Calculated properties

According to r2SCAN meta-GGA, PdHgRh₂O₆ (space group Cmmm, #65) has a lattice constant a of 7.164 Å, a lattice constant b of 10.51 Å and a lattice constant c of 3.061 Å. At the GGA-PBEsol level, Zr₃Ir₄ (space group R3̄, #148) shows a density of states within about 0.4 eV of the Fermi level of 0.598 states/eV per atom. According to HSE12, the (112̄0) HfTiInN surface (space group P3̄m1, #164) (7.9 Å thick film) (remark: doubtful) has a density of states within about 0.2 eV of the Fermi level of 0.344 states/eV per atom. According to r²SCAN+SOC, Y₅IrZn₄ (space group P4/mmm, #123) has a density of states within about 0.2 eV of the Fermi level of 0.718 states/eV per atom.